DFT results

* NiS in bilayer form: r²SCAN+rVV10 (remark: this method failed a lab check: work of separation) work of separation 0.448 J/m²